DFT results

With DFT-HSE06, we obtain for Li$_2$SnI$_6$ in P-31m, trigonal a computed band gap of 1.4 eV.